Computed values

Q: What does r²SCAN give for the (110) surface of PdTl2F6 (Fm-3m) (6.0 Å film)?
A: The ionization energy is 7.64 eV.

Q: What does GGA-PBEsol give for a (11-20) slab of trigonal PdAg5Sn2 (No. 156) (6.1 Å film)?
A: The surface energy is 0.72 J/m2.

Task: estimate the GGA-PBEsol result for a (100) slab of monoclinic hafnium oxide (HfO2) (No. 12) (10.3 Å film).
Answer: surface energy 1.13 J/m2

Task: estimate the LDA result for tetragonal VMn2Zn (No. 123) (remark: doubtful).
Answer: density of states within about 0.2 eV of the Fermi level 0.500 states/eV per atom, mean Fermi velocity 2.282 10⁵ m/s, spin polarisation near the Fermi level -53.29 % and largest spin moment on one atom 1.696 μB

Q: What does MACE-MPA-0 (machine-learned potential) give for tetragonal Ba2CuSi2O7 (No. 113)?
A: The bulk modulus is 78 GPa.

Q: What does HSE give for the (001) surface of YFe4Sn6 (I-42m) (4.7 Å film)?
A: The work function is 4.41 eV.

Q: What does PET-MAD-S 1.6 (machine-learned potential) give for trigonal Ag3Cu2Al3 (No. 156)?
A: The volume is 15.3 Å³/atom.

Q: What does AM05 give for a Vac_Au^{0} center in cubic SrAuBi (No. 216) (24-atom cell, from the pure elements) (remark: doubtful: it includes the strain energy of another functional's geometry)?
A: The formation energy is 0.39 eV.

Task: estimate the HISS+SOC result for a 2D sheet of hexagonal Ga2TeS (No. 186) (4 layers).
Answer: calculated smallest direct gap 0.158 eV

Q: What does PET-MAD-S 1.6 (machine-learned potential) give for monoclinic Y4P2TeSe (No. 12)?
A: The formation energy is -1.91 eV/atom.

Task: estimate the LDA result for a Vac_Ge^{0} center in tetragonal Zr4InGe (No. 124) (24-atom cell, from the pure elements) (remark: doubtful: it includes the strain energy of another functional's geometry).
Answer: formation energy 3.72 eV

Task: estimate the GGA-PBEsol result for a (111) slab of PdIn2 (about 7 Å thick, with Al for the outermost In).
Answer: mean distance to the nearest neighbour 2.638 Å, height between the outermost atoms 4.115 Å and distance from a replaced site to the nearest atom of the rest of the film 2.618 Å

Task: estimate the LDA result for a Sn_Ga center (14-fold site) in tetragonal Rh2NiGa3 (No. 123) (1 in 12) (remark: doubtful: it includes the strain energy of another functional's geometry).
Answer: substitution energy 0.94 eV

Task: estimate the TASK result for the (110) surface of ZrPbO4 (I41md) (4.9 Å film).
Answer: ionization energy 7.92 eV

Q: What does HSE give for an Al_Ni center in tetragonal HfNi2Si2 (No. 139) (1 in 10)?
A: The substitution energy is 0.88 eV.

Task: estimate the r²SCAN result for a (010) slab of orthorhombic MgCdS2 (No. 26) (14.1 Å film).
Answer: surface energy 0.46 J/m2

Task: estimate the CHGNet 0.3.0 (machine-learned potential) result for Ag3CdBi8S15 (Cm) (far pair).
Answer: interaction energy of the pair (negative for attraction) 0.016 eV

Q: What does HSE give for a Zn_Ni center in cubic ScNi2 (No. 227) (25% Zn)?
A: The density of states within about 0.4 eV of the Fermi level is 0.457 states/eV per atom.

Task: estimate the r²SCAN result for a (10-10) slab of Nb2CoAl3 (about 13 Å thick (on the ordered crystal's own axes), with Ru for the outermost Al).
Answer: work function 4.31 eV

Q: What does GGA-PBEsol give for a (100) slab of tetragonal SrMoNiP2 (No. 119) (7.8 Å film)?
A: The density of states within about 0.2 eV of the Fermi level is 0.554 states/eV per atom.

Q: What does LDA give for a Zn_Sn center in hexagonal Ti4C2GeSn (No. 187) (1 in 4) (remark: doubtful: it includes the strain energy of another functional's geometry)?
A: The substitution energy is 0.09 eV.

Task: estimate the r²SCAN result for a (100) slab of PdCu8 (about 12 Å thick ({110} on the underlying cubic axes), with Ag for the outermost Cu).
Answer: work function 4.18 eV

Q: What does GGA-PBEsol give for a (110) slab of tetragonal Sr2SbBr (No. 141) (9.2 Å film)?
A: The ionization energy is 3.63 eV.

Task: estimate the AM05 result for a (101) slab of tetragonal TaNb9 (No. 123) (6.4 Å film).
Answer: density of states within about 0.2 eV of the Fermi level 1.248 states/eV per atom